DFT results

compound & space group & system & method & remark & result \\
\hline
MnTa$_{2}$F$_{12}$ & P$\bar{1}$ & atomically thin sheet, layer count 1 & HSEsol & - & CBM depth below vacuum 3.59 eV \\
Ti3NSe & Cmcm & (110) surface, 12.2 Å film & r2SCAN & - & theoretical bandgap energy 0.00 eV \\
NiAuIn2 & - & (11-20) film, about 8 Å thick & r2SCAN & - & theoretical bandgap energy 0.00 eV \\
TiAu$_{4}$ & I4/m & - & PBEsol & - & G$_{VRH}$ 50.78 GPa; Young's modulus E in the Hill approximation 139.1 GPa; elastic stiffness coefficient c$_{11}$ 226.6 GPa; elastic stiffness coefficient c$_{12}$ 142.2 GPa; elastic stiffness coefficient c$_{13}$ 163.9 GPa; elastic stiffness coefficient c$_{33}$ 213.3 GPa \\
Ga2AlP3 & Cc & neutral Al vacancy, 48-atom cell & r2SCAN & doubtful: the moment doesn't fit the electron count, so bands are partly filled on this k-mesh & net magnetic moment of the simulation cell (spin only) 2.001 Bohr magnetons; largest on-site spin moment 0.383 Bohr magnetons \\
Y$_{2}$Pd$_{6}$P$_{3}$ & P31m & - & WC & - & density of states N(E) averaged over approximately E$_{F}$ ± 0.4 eV 0.432 states/eV per atom \\
Mg$_{2}$AsP$_{7}$ & P1 & - & HSE06 & - & average volume per atom 20.0 Å^3/atom \\
LiCu$_{3}$MnSe$_{4}$ & P$\bar{4}$3m & Bi replacing Mn (Bi$_{\mathrm{Mn}}$), sublattice concentration 1/4 & LDA & doubtful: it includes the strain energy of another functional's geometry & ΔE$_{sub}$ 2.13 eV \\
CTa$_{2}$ & - & (11$\bar{2}$0)-cut slab, around 8 Å in thickness & PBEsol & - & cell parameter a 4.924 Å; unit-cell parameter b 5.365 Å; avg. NN distance r$_{NN}$ 2.119 Å; thickness excluding van der Waals radii 6.081 Å \\
CoAgCu$_{2}$(11$\bar{2}$0) surface & R3m & thickness t = 6.5 Å & HSE06 & - & WF 4.09 eV \\
Y$_{3}$Sc$_{3}$In$_{2}$N$_{8}$ & R$\bar{3}$m & O replacing N (O$_{\mathrm{N}}$) (site 3 of 4), sublattice concentration 1/24 & r2SCAN & - & cell parameter a 3.328 Å; c lattice constant 64.45 Å; average nearest-neighbor distance at the 6-coordinate dopant site 2.379 Å; relative change in mean atomic volume -0.112 % \\
Ni$_{4}$CoAu$_{2}$In$_{3}$ & Pm & - & PBEsol & - & density of states N(E) averaged over approximately E$_{F}$ ± 0.4 eV 0.875 states/eV per atom; spin polarization ratio near the Fermi energy -34.77 %; largest on-site spin moment 1.655 Bohr magnetons; formation energy referenced to the P2/m phases of Ni$_{4}$Au$_{3}$In$_{3}$ and Ni$_{4}$Co$_{3}$In$_{3}$ 20.24 meV atom⁻¹ \\
MgCd$_{2}$Te$_{2}$Se & P1 & - & PET-OMat-S (machine-learned potential) & - & formation energy per atom -0.67 eV per atom \\
SrCa4S5 & C2/m & - & PBEsol & - & average volume per atom 23.2 Å^3/atom \\
BaSrZnSeO$_{6}$ & F$\bar{4}$3m & - & BLYP+D3(BJ) & doubtful: the cell and its end members may not have kept one structure & formation energy referenced to the Fm$\bar{3}$m phases of Ba$_{2}$ZnSeO$_{6}$ and Sr$_{2}$ZnSeO$_{6}$ 9.108 meV atom⁻¹ \\
ScAuIn & P-6m2 & (11-20) surface, 4.7 Å film & r2SCAN & - & avg. NN distance r$_{NN}$ 2.856 Å; slab thickness between the outermost nuclei 3.201 Å; minimum atomic pair distance r$_{min}$ 2.855 Å \\